Within r²SCAN+rVV10, the reaction W-O + H2S → W-SH + H-O of one molecule with one W-O bond in amorphous WO3 (at one 1.93 Å bond picked as typical, with the attacked W bonded to 6 O, and the leaving O to 2 W at an angle of 109° to the bond, in the product) (remark: a learned potential made the glass; its cells are open ones, with large voids; the attacked bond doesn't fully break) is found to have a distance between the attacked W and the leaving O of 2.13 Å, a W–S_mol distance at the attacked W of 2.40 Å, an interatomic distance between the reacting molecule's S and the migrating H of 2.58 Å and a separation between the departing oxygen and the hydrogen being transferred of 0.99 Å.